[LAK] KBaSb (110) in No. 216, 14.4 Å film: ionization energy = 3.2 eV
[DFT (PBEsol)] Bi2O2S (100) in No. 58, 3.8 Å film: ionization energy = 5.0 eV
[DFT (PBEsol)] Ba2MgAsSb, (100)-cut slab, about 10 Å thick (on the ordered crystal's own axes): ionization energy = 3.5 eV
[rVV10] Ag2TeI6 in P-31m, sheet, 1 layer: ionization energy = 5.9 eV
[DFT (LDA)] In2GaAlTe4 (100) in No. 121, 16.6 Å film (remark: doubtful: the cells may differ in a second way, such as a distortion that only some of them made, so their differences needn't come from the stated change): ionization energy = 5.3 eV
[hybrid DFT (HSE06)] Mg2Cd2STe3 (010) in No. 8, 8.9 Å film: ionization energy = 6.2 eV
[DFT (PBEsol)] ordered Hg0.5Zn0.5S (010) in No. 8, 3.9 Å film: ionization energy = 5.8 eV
[HISS+SOC] ordered Hf0.25Zr0.75Se2 in No. 166, nanosheet, 2 layers: ionization energy = 6.3 eV